Pd-Bi compound Pd$_3$Bi [P6$_3$/mmc, hexagonal] | DFT (r2SCAN) | reflectance (450 nm): 58 % | reflectance (550 nm): 59 % | reflectance (633 nm): 63 % | reflectance (650 nm): 64 %
Sc-Ag-Au-Zn compound ScAgAu$_2$Zn$_2$ [P-3m1, trigonal] | DFT (r2SCAN) | formation energy: -0.4 eV per atom
C$_{22}$H$_{24}$N$_4$O$_4$Zn [P-1, triclinic] | hybrid DFT (HSE06) | calculated least direct gap: 2.89 eV | calculated band gap with spin-orbit coupling: 2.87 eV
cadmium metagermanate ilmenite [R-3, rhombohedral] | DFT (r2SCAN) | field gradient Vzz (O): -7.03 ×10²¹ V/m² | field gradient's asymmetry (O): 0.57 | quadrupole coupling size (O): 4.35 MHz | highest NQR line (O): 1.24 MHz